Calculated properties

crystal, space group, system, theory, remark, result
galena (PbS), Fm-3m, interstitial Mn, r²SCAN+rVV10, a lower state may be missing, "unpaired-spin count for q = +2 5; on-site magnetic moment of Mn in the +2 charge state, integrated over the PAW sphere 4.15 μ_B"
MgZn₇Se₈ (magnesium zinc selenide), "F4̄3m, no. 216", "Tiᵢ defect, atomically ordered alloy", r²SCAN, the spin is unsure; a lower state may be missing, "unpaired-spin count for q = +4 0.0; unpaired-spin count for q = +3 1; unpaired-spin count for q = +2 2; unpaired-spin count for q = +1 3; on-site magnetic moment of Ti in the +3 charge state, integrated over the PAW sphere 0.88 μ_B; on-site magnetic moment of Ti in the +2 charge state, integrated over the PAW sphere 1.54 μ_B"
Zn2SnO4, P4122, interstitial Au, r²SCAN, the spin is unsure; a lower state may be missing; the guest may have taken a host atom's site, "unpaired-spin count for q = +5 0.0; unpaired-spin count for q = +4 1; on-site magnetic moment of Au in the +4 charge state, integrated over the PAW sphere 0.35 μ_B"
InAl3As4, P-43m, "interstitial Pt, an ordered alloy", r²SCAN, the spin is unsure; a lower state may be missing, "unpaired-spin count for q = +2 0.0; unpaired-spin count for q = +1 1; unpaired-spin count for q = 0 0.0; unpaired-spin count for q = -1 1; on-site magnetic moment of Pt in the +1 charge state, integrated over the PAW sphere 0.20 μ_B; on-site magnetic moment of Pt in the -1 charge state, integrated over the PAW sphere 0.14 μ_B"
In₃AlAs₄ (indium aluminum arsenide), "P4̄3m, no. 215", "Pdᵢ defect, atomically ordered alloy", r²SCAN+rVV10, the spin is unsure; a lower state may be missing, "unpaired-spin count for q = +1 1; unpaired-spin count for q = 0 0.0; on-site magnetic moment of Pd in the +1 charge state, integrated over the PAW sphere 0.23 μ_B"
Pb₂ZrTiO₆ (PZT 50/50), "R3m, no. 160", "Pt_Pb defect, substitutional site 3a, coordination number 9 with O ligands, mean bond length at the site 2.77 Å", r²SCAN, the spin is unsure, "unpaired-spin count for q = +4 2; unpaired-spin count for q = +3 1; unpaired-spin count for q = +2 0.0; unpaired-spin count for q = 0 0.0; on-site magnetic moment of Pt in the +4 charge state, integrated over the PAW sphere 0.62 μ_B; on-site magnetic moment of Pt in the +3 charge state, integrated over the PAW sphere 0.36 μ_B"
Al₂SbAs, "P4̄m2, no. 115", "Moᵢ defect, atomically ordered alloy", r²SCAN+rVV10, the spin is unsure; a lower state may be missing, "unpaired-spin count for q = +2 2; unpaired-spin count for q = +1 1; unpaired-spin count for q = 0 0.0; on-site magnetic moment of Mo in the +2 charge state, integrated over the PAW sphere 1.47 μ_B; on-site magnetic moment of Mo in the +1 charge state, integrated over the PAW sphere 0.76 μ_B"
rhombohedral BaTiO3, R3m, Mg on Ti's site, r²SCAN, -, unpaired-spin count for q = 0 0.0; unpaired-spin count for q = -1 1; unpaired-spin count for q = -2 0.0
orthorhombic strontium bismuth tantalate, "Cmc2₁, no. 36", Crᵢ defect, r²SCAN, a lower state may be missing, unpaired-spin count for q = +6 0.0; unpaired-spin count for q = +5 1; unpaired-spin count for q = +4 2; unpaired-spin count for q = +3 3; unpaired-spin count for q = +2 4; unpaired-spin count for q = +1 3
monoclinic As2Se3, P21/c, "Be on As's site, on the 4e site with 3 Se neighbours at a mean 2.42 Å", r²SCAN+rVV10, -, "unpaired-spin count for q = +1 0.0; unpaired-spin count for q = 0 1; unpaired-spin count for q = -1 0.0; on-site magnetic moment of Be in the 0 charge state, integrated over the PAW sphere 0.00 μ_B"
Al₄Sb₃As, "P4̄3m, no. 215", "Feᵢ defect, atomically ordered alloy", r²SCAN+rVV10, a lower state may be missing, "unpaired-spin count for q = +1 3; unpaired-spin count for q = 0 2; on-site magnetic moment of Fe in the +1 charge state, integrated over the PAW sphere 2.82 μ_B; on-site magnetic moment of Fe in the 0 charge state, integrated over the PAW sphere 2.30 μ_B"
rhombohedral Sb2Te3, R-3m, Nb on Sb's site, r²SCAN+rVV10, the spin is unsure, "unpaired-spin count for q = +2 0.0; unpaired-spin count for q = +1 1; unpaired-spin count for q = 0 2; on-site magnetic moment of Nb in the +1 charge state, integrated over the PAW sphere 0.93 μ_B; on-site magnetic moment of Nb in the 0 charge state, integrated over the PAW sphere 1.40 μ_B"